Computed values

compound & case & theory & remark & ¹⁷O quadrupolar coupling constant C_Q [MHz] & η$_{Q}$ \\
\hline
a-InGaZnO (In:Ga:Zn = 2:1:2) & O atom (of a hydroxyl; neighbours Zn at 2.03 Å (which has 4 O), In at 2.08 Å (5 O); H at 0.973 Å; 0.97 Å from the defect) at an O vacancy holding two H (charge +2; as one H on metal and a hydroxyl; the missing O was bonded to 2 In and 1 Zn; nearest metals In at 1.8 Å, Zn at 2.5 Å, Zn at 2.7 Å, In at 2.8 Å and Zn at 3.2 Å) & LAK on r2SCAN geometries & such values missed their lab check; a learned potential made the glass; the structure isn't a minimum in HSE06; includes a lasting rearrangement of the glass; the sign means little, as η is near 1 & 6.37 & 0.96 \\